DFT results

At the rev-vdW-DF2 level, RhCl(PF3)2 on Al/Rh-terminated RhAl(110) (remark: some starts fell apart, so it may be short-lived) shows a shortest Rh–Al bond length between adsorbate and surface of 2.50 angstrom, a nearest-neighbour distance from adsorbate Rh to surface Rh of 2.85 angstrom, a shortest Cl–Rh bond length between adsorbate and surface of 2.43 angstrom, a Rh–Cl bond length in the adsorbate of 2.50 angstrom, a Rh–P bond length in the adsorbate of 2.21 angstrom and a max. F-P bond length (adsorbate) of 1.59 angstrom.